We ran r2SCAN meta-GGA on Ca₂Ir₂ZnIn₃ (Cm) and found that its theoretical band gap is 0.00 eV.